Within r2SCAN+rVV10, Ge(100) slab with HBr uptake of 4.7 molecules per square nanometre, built from the bare p(2×2) surface with buckled dimers (periodic surface cell, 1.28 nm² in area) (remark: a rebuilt layer, which a real surface needn't reach; from a provisional projection) is found to have a mean H-Ge ICOHP for added H bonded to 1 Ge of -6.00 eV and a mean ICOBI per H–Ge bond, added H with 1 Ge neighbours of 0.92.